Ga2AlPAs2 (Imm2, orthorhombic), (010)-oriented surface, 4.0 Å film; HSE06@PBE; computed direct band gap 2.484 eV
Ta2Co2AlSb (I-42d, tetragonal), (110)-oriented surface, 6.1 Å film; HSE06 (remark: doubtful: it includes the strain energy of another functional's geometry); surface energy σ 2.60 J/m2